Relaxed structures from a DFT study of interstitial He at the Lomer edge dislocation in Si (Fd-3m)

They can include metastable forms and reference structures, such as a clean host or a free molecule. Learned potentials proposed many of the starting structures, and made any amorphous part.

The defect in the dipole's cell (HeSi560), relaxed in r2SCAN:
561
Lattice="19.118 -19.3038 -1.9265 19.1181 19.3038 1.9234 0 0 15.3992" pbc="T T T"
Si 19.195 -17.25 -0.002
Si 21.213 -15.867 -0.002
Si 17.388 -15.839 -0.002
Si 15.893 -11.678 -0.001
Si 19.628 -11.738 -0.002
Si 23.468 -11.733 -0.003
Si 12.126 -11.554 -0.001
Si 25.448 -10.369 -0.003
Si 10.194 -10.29 -0.001
Si 14.05 -10.291 -0.001
Si 17.783 -10.318 -0.002
Si 21.551 -10.344 -0.002
Si 8.274 -6.471 -0.001
Si 12.115 -6.47 -0.001
Si 15.826 -6.308 -0.001
Si 19.53 -6.193 -0.002
Si 23.396 -6.165 -0.003
Si 27.348 -6.037 -0.004
Si 31.272 -6.039 -0.004
Si 10.194 -5.237 -0.001
Si 6.491 -5.022 -0.001
Si 13.898 -5.021 -0.001
Si 17.578 -4.814 -0.002
Si 21.394 -4.805 -0.002
Si 25.287 -4.739 -0.003
Si 33.333 -4.746 -0.004
Si 29.309 -4.576 -0.005
Si 9.003 -1.244 -0.001
Si 11.385 -1.244 -0.001
Si 5.411 -0.765 -0.001
Si 14.976 -0.764 -0.002
Si 1.539 -0.708 -0.002
Si 18.848 -0.709 -0.002
Si 22.721 -0.666 -0.002
Si 35.901 -0.667 -0.004
Si 26.663 -0.542 -0.003
Si 31.933 -0.543 -0.032
Si 18.846 -18.593 1.924
Si 17.58 -14.482 1.923
Si 21.394 -14.496 1.922
Si 19.532 -13.105 1.923
Si 23.395 -13.135 1.922
Si 15.825 -12.991 1.924
Si 10.194 -9.01 1.924
Si 14.05 -9.007 1.923
Si 17.783 -8.982 1.923
Si 21.551 -8.953 1.922
Si 25.448 -8.934 1.922
Si 29.311 -8.928 1.922
Si 8.262 -7.746 1.924
Si 12.126 -7.745 1.924
Si 15.893 -7.621 1.923
Si 19.627 -7.56 1.923
Si 23.469 -7.568 1.922
Si 27.374 -7.483 1.922
Si 10.196 -3.991 1.924
Si 6.587 -3.722 1.924
Si 13.806 -3.72 1.924
Si 17.388 -3.458 1.923
Si 21.215 -3.435 1.923
Si 33.465 -3.358 1.923
Si 25.162 -3.34 1.922
Si 29.307 -3.118 1.923
Si 8.508 -2.477 1.924
Si 11.884 -2.477 1.924
Si 4.992 -2.098 1.925
Si 15.402 -2.097 1.923
Si 19.197 -2.052 1.923
Si 35.617 -2.06 1.922
Si 23.055 -2.019 1.923
Si 27.056 -1.893 1.923
Si 31.543 -1.903 1.922
He 33.724 -0.58 1.922
Si 7.938 1.896 1.924
Si 12.448 1.895 1.924
Si 3.936 2.022 1.924
Si 16.45 2.022 1.924
Si 20.308 2.055 1.923
Si 24.104 2.1 1.923
Si 34.52 2.106 1.922
Si 27.618 2.486 1.922
Si 31.001 2.475 1.923
Si 10.193 3.11 1.924
Si 6.043 3.343 1.924
Si 14.343 3.342 1.924
Si 18.29 3.437 1.924
Si 22.117 3.461 1.924
Si 25.696 3.727 1.923
Si 32.921 3.726 1.922
Si 29.313 3.993 1.923
Si 8.256 7.483 1.924
Si 12.13 7.483 1.924
Si 16.037 7.569 1.924
Si 19.879 7.563 1.923
Si 23.613 7.624 1.923
Si 27.38 7.748 1.923
Si 10.193 8.926 1.924
Si 14.057 8.934 1.924
Si 17.955 8.956 1.924
Si 21.723 8.985 1.923
Si 25.456 9.011 1.923
Si 23.682 12.994 1.923
Si 16.111 13.134 1.923
Si 19.98 13.103 1.92
Si 18.117 14.49 1.918
Si 21.93 14.487 1.923
Si 19.2 -17.248 3.848
Si 21.216 -15.866 3.848
Si 15.893 -11.677 3.848
Si 19.629 -11.737 3.848
Si 23.468 -11.733 3.847
Si 12.125 -11.552 3.849
Si 25.448 -10.369 3.847
Si 10.193 -10.289 3.849
Si 14.05 -10.29 3.849
Si 17.783 -10.317 3.848
Si 21.552 -10.344 3.847
Si 8.274 -6.471 3.849
Si 12.115 -6.47 3.849
Si 15.826 -6.308 3.848
Si 19.53 -6.193 3.848
Si 23.396 -6.165 3.847
Si 27.348 -6.037 3.848
Si 31.271 -6.039 3.85
Si 10.194 -5.237 3.849
Si 6.491 -5.022 3.849
Si 13.898 -5.021 3.848
Si 17.578 -4.814 3.848
Si 21.394 -4.805 3.848
Si 25.287 -4.738 3.847
Si 33.332 -4.746 3.849
Si 29.309 -4.576 3.85
Si 9.004 -1.244 3.849
Si 11.385 -1.244 3.849
Si 5.411 -0.765 3.85
Si 14.976 -0.764 3.848
Si 18.848 -0.709 3.848
Si 22.721 -0.666 3.848
Si 35.901 -0.667 3.848
Si 26.663 -0.543 3.848
Si 7.546 0.545 3.849
Si 12.842 0.546 3.849
Si 3.604 0.668 3.85
Si 16.784 0.669 3.848
Si 20.657 0.712 3.848
Si 24.528 0.767 3.848
Si 28.112 1.253 3.847
Si 10.193 4.572 3.849
Si 6.169 4.741 3.849
Si 14.218 4.74 3.849
Si 18.111 4.808 3.849
Si 21.928 4.817 3.848
Si 25.607 5.026 3.849
Si 33.015 5.027 3.847
Si 29.313 5.24 3.847
Si 8.231 6.035 3.849
Si 12.155 6.035 3.849
Si 16.109 6.167 3.849
Si 19.975 6.196 3.849
Si 23.679 6.312 3.848
Si 27.391 6.473 3.848
Si 31.232 6.476 3.848
Si 17.956 10.346 3.849
Si 21.724 10.32 3.848
Si 25.457 10.295 3.848
Si 14.057 10.369 3.849
Si 16.037 11.733 3.849
Si 19.879 11.74 3.849
Si 23.613 11.682 3.848
Si 12.129 11.819 3.849
Si 18.33 15.845 3.849
Si 22.128 15.843 3.848
Si 20.323 17.252 3.848
Si 17.4 -15.83 3.854
Si 1.539 -0.708 3.851
Si 31.932 -0.544 3.877
Si 34.099 0.795 3.893
Si 30.49 1.251 3.852
Si 18.848 -18.592 5.774
Si 17.583 -14.477 5.778
Si 21.395 -14.495 5.773
Si 19.535 -13.101 5.775
Si 23.396 -13.135 5.772
Si 15.826 -12.989 5.774
Si 10.193 -9.008 5.774
Si 14.05 -9.006 5.773
Si 17.783 -8.981 5.773
Si 21.551 -8.953 5.772
Si 25.448 -8.934 5.772
Si 29.31 -8.928 5.773
Si 8.261 -7.745 5.774
Si 12.125 -7.744 5.774
Si 15.894 -7.62 5.773
Si 19.627 -7.56 5.773
Si 23.469 -7.567 5.772
Si 27.374 -7.484 5.773
Si 10.194 -3.991 5.774
Si 6.583 -3.721 5.774
Si 13.805 -3.72 5.773
Si 17.388 -3.458 5.773
Si 21.214 -3.435 5.772
Si 25.161 -3.341 5.772
Si 33.459 -3.342 5.772
Si 29.305 -3.116 5.777
Si 8.505 -2.477 5.774
Si 11.883 -2.477 5.774
Si 4.986 -2.098 5.774
Si 15.401 -2.096 5.773
Si 19.197 -2.052 5.773
Si 23.055 -2.019 5.773
Si 35.568 -2.019 5.772
Si 27.055 -1.893 5.773
Si 31.554 -1.903 5.786
Si 7.939 1.895 5.774
Si 12.448 1.895 5.774
Si 3.938 2.022 5.774
Si 16.45 2.022 5.773
Si 20.308 2.055 5.773
Si 24.104 2.1 5.773
Si 34.534 2.121 5.798
Si 27.621 2.484 5.774
Si 31.001 2.482 5.775
Si 10.193 3.11 5.774
Si 6.044 3.343 5.774
Si 14.343 3.342 5.774
Si 18.29 3.437 5.773
Si 22.117 3.461 5.773
Si 25.699 3.726 5.774
Si 32.922 3.729 5.775
Si 29.312 3.997 5.774
Si 8.257 7.483 5.774
Si 12.13 7.483 5.774
Si 16.037 7.569 5.774
Si 19.879 7.563 5.774
Si 23.612 7.624 5.773
Si 27.38 7.749 5.772
Si 10.193 8.926 5.774
Si 14.056 8.934 5.774
Si 17.955 8.956 5.774
Si 21.723 8.985 5.773
Si 25.456 9.011 5.773
Si 23.682 12.994 5.773
Si 16.11 13.135 5.774
Si 19.98 13.103 5.777
Si 18.117 14.49 5.779
Si 21.929 14.487 5.774
Si 19.199 -17.248 7.698
Si 21.216 -15.865 7.697
Si 17.391 -15.839 7.698
Si 15.893 -11.676 7.698
Si 19.631 -11.734 7.698
Si 23.469 -11.732 7.697
Si 12.125 -11.55 7.698
Si 25.448 -10.369 7.697
Si 10.192 -10.287 7.699
Si 14.05 -10.289 7.698
Si 17.783 -10.316 7.698
Si 21.553 -10.342 7.697
Si 8.273 -6.471 7.699
Si 12.114 -6.47 7.698
Si 15.826 -6.308 7.698
Si 19.53 -6.193 7.698
Si 23.395 -6.165 7.697
Si 27.347 -6.037 7.698
Si 31.273 -6.037 7.698
Si 10.193 -5.237 7.699
Si 6.49 -5.022 7.699
Si 13.898 -5.021 7.698
Si 17.577 -4.814 7.698
Si 21.394 -4.805 7.697
Si 25.287 -4.739 7.697
Si 33.335 -4.74 7.697
Si 29.308 -4.576 7.7
Si 9.003 -1.244 7.699
Si 11.384 -1.244 7.699
Si 5.41 -0.765 7.699
Si 14.976 -0.764 7.698
Si 1.539 -0.709 7.699
Si 18.848 -0.709 7.698
Si 22.721 -0.666 7.698
Si 35.903 -0.667 7.697
Si 26.663 -0.542 7.698
Si 31.958 -0.543 7.701
Si 7.545 0.545 7.699
Si 12.841 0.545 7.699
Si 3.603 0.668 7.699
Si 16.784 0.669 7.698
Si 20.657 0.712 7.698
Si 24.529 0.767 7.698
Si 34.097 0.768 7.703
Si 28.12 1.248 7.696
Si 30.502 1.248 7.698
Si 10.193 4.572 7.699
Si 6.169 4.741 7.699
Si 14.218 4.74 7.699
Si 18.111 4.808 7.698
Si 21.928 4.817 7.698
Si 25.607 5.026 7.698
Si 33.014 5.03 7.699
Si 29.312 5.243 7.698
Si 8.231 6.035 7.699
Si 12.155 6.035 7.699
Si 16.109 6.167 7.699
Si 19.975 6.196 7.698
Si 23.679 6.312 7.698
Si 27.39 6.475 7.698
Si 31.231 6.479 7.698
Si 17.955 10.346 7.699
Si 21.725 10.319 7.699
Si 25.457 10.295 7.698
Si 14.057 10.369 7.699
Si 16.037 11.733 7.699
Si 19.88 11.738 7.701
Si 23.613 11.682 7.698
Si 12.128 11.818 7.7
Si 22.117 15.844 7.698
Si 18.291 15.868 7.7
Si 20.308 17.251 7.698
Si 18.849 -18.592 9.623
Si 17.584 -14.477 9.618
Si 21.395 -14.494 9.622
Si 19.535 -13.101 9.62
Si 23.396 -13.135 9.622
Si 15.826 -12.989 9.623
Si 10.193 -9.008 9.624
Si 14.049 -9.006 9.624
Si 17.783 -8.981 9.623
Si 21.551 -8.953 9.623
Si 25.447 -8.935 9.622
Si 29.311 -8.928 9.622
Si 8.261 -7.745 9.624
Si 12.125 -7.744 9.623
Si 15.893 -7.62 9.623
Si 19.627 -7.56 9.623
Si 23.469 -7.568 9.622
Si 27.373 -7.485 9.622
Si 10.193 -3.991 9.624
Si 6.583 -3.721 9.624
Si 13.805 -3.72 9.623
Si 17.388 -3.458 9.623
Si 21.215 -3.435 9.622
Si 25.162 -3.341 9.622
Si 33.461 -3.342 9.622
Si 29.31 -3.111 9.622
Si 8.505 -2.477 9.623
Si 11.882 -2.477 9.624
Si 4.986 -2.098 9.624
Si 15.401 -2.097 9.623
Si 19.197 -2.052 9.623
Si 23.055 -2.019 9.622
Si 35.568 -2.021 9.621
Si 27.056 -1.893 9.622
Si 31.566 -1.894 9.622
Si 7.939 1.895 9.624
Si 12.448 1.895 9.623
Si 3.938 2.022 9.624
Si 16.45 2.022 9.623
Si 20.308 2.055 9.623
Si 24.104 2.1 9.623
Si 34.521 2.103 9.622
Si 27.623 2.481 9.621
Si 31.001 2.482 9.622
Si 10.193 3.11 9.623
Si 6.043 3.343 9.623
Si 14.343 3.342 9.623
Si 18.29 3.437 9.623
Si 22.117 3.461 9.623
Si 25.7 3.724 9.622
Si 32.923 3.726 9.622
Si 29.312 3.996 9.622
Si 8.257 7.483 9.624
Si 12.13 7.483 9.624
Si 16.037 7.569 9.624
Si 19.879 7.563 9.623
Si 23.612 7.624 9.623
Si 27.38 7.75 9.623
Si 10.193 8.925 9.624
Si 14.057 8.934 9.624
Si 17.955 8.956 9.624
Si 21.723 8.984 9.624
Si 25.455 9.012 9.623
Si 23.68 12.994 9.623
Si 16.11 13.136 9.624
Si 19.976 13.108 9.624
Si 18.112 14.496 9.624
Si 21.927 14.487 9.623
Si 19.2 -17.248 11.547
Si 21.216 -15.865 11.547
Si 17.4 -15.83 11.542
Si 15.893 -11.677 11.548
Si 19.628 -11.737 11.547
Si 23.468 -11.733 11.547
Si 12.125 -11.552 11.547
Si 25.448 -10.37 11.547
Si 10.193 -10.289 11.548
Si 14.05 -10.29 11.548
Si 17.783 -10.317 11.548
Si 21.551 -10.344 11.547
Si 8.273 -6.471 11.549
Si 12.115 -6.47 11.548
Si 15.826 -6.308 11.548
Si 19.53 -6.193 11.547
Si 23.396 -6.165 11.547
Si 27.347 -6.037 11.546
Si 31.273 -6.036 11.547
Si 10.193 -5.237 11.549
Si 6.49 -5.022 11.549
Si 13.898 -5.021 11.548
Si 17.577 -4.814 11.548
Si 21.394 -4.805 11.547
Si 25.287 -4.739 11.547
Si 33.335 -4.74 11.548
Si 29.308 -4.576 11.545
Si 9.003 -1.244 11.548
Si 11.384 -1.244 11.549
Si 5.41 -0.765 11.549
Si 14.976 -0.764 11.548
Si 1.539 -0.709 11.549
Si 18.848 -0.709 11.548
Si 22.721 -0.666 11.548
Si 35.903 -0.667 11.545
Si 26.664 -0.542 11.547
Si 31.958 -0.543 11.544
Si 7.545 0.545 11.549
Si 12.841 0.545 11.548
Si 3.603 0.668 11.549
Si 16.784 0.669 11.548
Si 20.657 0.711 11.547
Si 24.529 0.767 11.547
Si 34.097 0.767 11.54
Si 28.12 1.248 11.546
Si 30.502 1.248 11.547
Si 10.193 4.572 11.548
Si 6.169 4.741 11.548
Si 14.218 4.74 11.549
Si 18.111 4.807 11.548
Si 21.928 4.817 11.548
Si 25.607 5.026 11.546
Si 33.014 5.031 11.544
Si 29.312 5.243 11.546
Si 8.231 6.035 11.548
Si 12.155 6.035 11.549
Si 16.109 6.167 11.548
Si 19.975 6.195 11.548
Si 23.68 6.311 11.547
Si 27.39 6.475 11.547
Si 31.231 6.479 11.545
Si 17.955 10.347 11.549
Si 21.723 10.32 11.548
Si 25.456 10.295 11.548
Si 14.057 10.369 11.549
Si 16.036 11.734 11.549
Si 19.878 11.741 11.548
Si 23.612 11.682 11.548
Si 12.13 11.819 11.549
Si 22.117 15.844 11.548
Si 18.291 15.867 11.548
Si 20.308 17.251 11.548
Si 34.533 2.12 13.445
Si 18.846 -18.593 13.471
Si 17.58 -14.482 13.473
Si 21.394 -14.496 13.472
Si 19.532 -13.105 13.472
Si 23.395 -13.135 13.472
Si 15.825 -12.991 13.473
Si 10.194 -9.01 13.474
Si 14.05 -9.007 13.473
Si 17.783 -8.982 13.473
Si 21.551 -8.954 13.472
Si 25.447 -8.935 13.471
Si 29.31 -8.928 13.471
Si 8.262 -7.746 13.474
Si 12.126 -7.745 13.473
Si 15.893 -7.621 13.473
Si 19.627 -7.56 13.472
Si 23.469 -7.568 13.472
Si 27.374 -7.485 13.471
Si 10.194 -3.991 13.474
Si 6.583 -3.721 13.474
Si 13.805 -3.72 13.473
Si 17.388 -3.458 13.472
Si 21.214 -3.435 13.472
Si 25.161 -3.341 13.472
Si 33.459 -3.342 13.473
Si 29.306 -3.115 13.468
Si 8.505 -2.477 13.473
Si 11.883 -2.477 13.473
Si 4.986 -2.098 13.474
Si 15.401 -2.097 13.473
Si 19.197 -2.052 13.473
Si 23.055 -2.019 13.472
Si 35.569 -2.02 13.471
Si 27.055 -1.893 13.471
Si 31.554 -1.902 13.459
Si 7.939 1.895 13.473
Si 12.448 1.895 13.473
Si 3.938 2.022 13.474
Si 16.45 2.022 13.473
Si 20.308 2.055 13.473
Si 24.104 2.1 13.473
Si 27.621 2.484 13.469
Si 31.001 2.482 13.47
Si 10.193 3.11 13.473
Si 6.044 3.343 13.473
Si 14.343 3.342 13.473
Si 18.29 3.437 13.473
Si 22.117 3.461 13.473
Si 25.699 3.725 13.471
Si 32.922 3.729 13.468
Si 29.312 3.997 13.47
Si 8.256 7.482 13.473
Si 12.13 7.482 13.473
Si 16.037 7.569 13.473
Si 19.879 7.562 13.473
Si 23.613 7.624 13.471
Si 27.381 7.749 13.472
Si 10.193 8.925 13.473
Si 14.057 8.934 13.473
Si 17.955 8.955 13.473
Si 21.724 8.984 13.472
Si 25.456 9.011 13.472
Si 23.68 12.994 13.472
Si 16.109 13.136 13.474
Si 19.976 13.108 13.473
Si 18.112 14.496 13.473
Si 21.927 14.487 13.473
Si 7.546 0.545 15.398
Si 12.842 0.546 15.398
Si 3.604 0.668 15.399
Si 16.784 0.669 15.398
Si 20.657 0.712 15.397
Si 24.528 0.767 15.397
Si 34.1 0.795 15.351
Si 28.112 1.253 15.396
Si 30.491 1.252 15.393
Si 10.193 4.572 15.398
Si 6.169 4.741 15.398
Si 14.218 4.74 15.398
Si 18.111 4.808 15.398
Si 21.928 4.817 15.398
Si 25.607 5.027 15.396
Si 33.015 5.027 15.396
Si 29.313 5.24 15.397
Si 8.231 6.035 15.398
Si 12.155 6.035 15.398
Si 16.109 6.167 15.398
Si 19.976 6.196 15.398
Si 23.679 6.312 15.397
Si 27.391 6.474 15.397
Si 31.232 6.476 15.395
Si 17.956 10.346 15.398
Si 21.725 10.318 15.396
Si 25.457 10.295 15.397
Si 14.057 10.369 15.398
Si 16.038 11.732 15.398
Si 19.88 11.738 15.395
Si 23.613 11.681 15.397
Si 12.129 11.818 15.398
Si 22.117 15.844 15.397
Si 18.291 15.867 15.397
Si 20.308 17.25 15.397
